a-InGaZnO$_4$ obtained at a quenching rate of 3 K ps⁻¹, Zn atom (bonded to 5 O at 1.95 to 2.38 Å), defect-free, melt-quenched sample 2 | LAK on r²SCAN geometries (remark: such values missed their lab check; a learned potential made the glass) | quadrupole coupling C_Q of ⁶⁷Zn: -26.4 MHz
amorphous In-Ga-Zn-O (In:Ga:Zn = 2:1:1), Zn atom (bonded to 5 O; to 4 O without the defect; 3.11 Å from the defect) at an O vacancy (charge +2; the missing O was bonded to 1 In, 2 Ga and 1 Zn; nearest metals Ga at 2.1 Å, Ga at 2.2 Å, In at 2.7 Å, Ga at 3.0 Å and Zn at 3.1 Å) | HSE06 on r²SCAN geometries (remark: such values missed their lab check; a learned potential made the glass; includes a lasting rearrangement of the glass) | quadrupole coupling C_Q of ⁶⁷Zn: -38.6 MHz
amorphous In-Zn oxide (In:Zn = 1:3), Zn atom (bonded to 4 O; to 3 O without the defect; 3.89 Å from the defect) at an O vacancy holding two H (charge +2; as one H on metal and a hydroxyl; the missing O was bonded to 2 In and 2 Zn; nearest metals Zn at 1.8 Å, Zn at 2.3 Å, In at 2.5 Å, In at 2.6 Å and Zn at 2.8 Å) | DFT-r2SCAN (remark: such values missed their lab check; a learned potential made the glass) | quadrupole coupling C_Q of ⁶⁷Zn: 46.7 MHz | field-gradient asymmetry η: 0.18
amorphous In-Zn oxide (In:Zn = 1:5), Zn atom (bonded to 4 O; 2.28 Å from the defect) at interstitial H (charge -1; as a hydroxyl; nearest metals Zn at 2.3 Å, Zn at 2.4 Å, Zn at 2.4 Å, Zn at 2.5 Å and In at 2.8 Å) | HSE06 on r²SCAN geometries (remark: such values missed their lab check; a learned potential made the glass; it may ionize in a larger cell; metals trap two of the electrons, and in HSE06 such forms are almost never as stable as charge +1) | quadrupole coupling C_Q of ⁶⁷Zn: -8.2 MHz